First-principles data

r²SCAN+rVV10 run on hydrogenated amorphous silicon, with 10% H (modelled as H12Si108), reaction Si-Si + H2O → Si-OH + H-Si of one molecule with one Si-Si bond, at one 2.34 Å bond picked as typical, with the attacked Si bonded to 4 Si, and the leaving Si to 4 Si at angles of 106°, 106° and 109° to the bond, with the molecule beside it, before it reacts (remark: a learned potential made the glass) finished: distance between the attacked and leaving Si atoms = 2.37 angstrom, distance between the attacked Si and the O of the molecule = 2.83 angstrom, distance d(O–H) between the molecule's O and the H being transferred = 0.98 angstrom, Si···H distance (leaving atom to transferred atom) = 3.06 angstrom
r²SCAN+rVV10 run on hydrogenated amorphous silicon carbide (SiC:H) with 42% H (modelled as Si40C44H60), reaction Si-Si + NH3 → Si-NH2 + H-Si of one molecule with one Si-Si bond, at one 2.39 Å bond picked for a low product, with the attacked Si bonded to 1 H, 2 C and 1 Si, and the leaving Si to 2 C and 2 Si at angles of 95°, 115° and 130° to the bond, with the molecule beside it, before it reacts (remark: the glass is a bond-switching model; other bonds change too) finished: distance between the attacked and leaving Si atoms = 2.38 angstrom, distance between the attacked Si and the N of the molecule = 4.45 angstrom, distance d(N–H) between the molecule's N and the H being transferred = 1.02 angstrom, Si···H distance (leaving atom to transferred atom) = 4.92 angstrom
r²SCAN+rVV10 run on silicon-rich amorphous SiN:H containing 13 at.% hydrogen (modeled as Si52N56H16), reaction Si-Si + HF → Si-F + H-Si of one molecule with one Si-Si bond, at one 2.6 Å bond picked for a low transition state, with the attacked Si bonded to 2 N and 2 Si, and the leaving Si to 1 N and 3 Si at angles of 109°, 112° and 126° to the bond, with the molecule beside it, before it reacts (remark: the glass is a bond-switching model) finished: distance between the attacked and leaving Si atoms = 2.59 angstrom, distance between the attacked Si and the F of the molecule = 3.55 angstrom, distance d(F–H) between the molecule's F and the H being transferred = 0.98 angstrom, Si···H distance (leaving atom to transferred atom) = 3.98 angstrom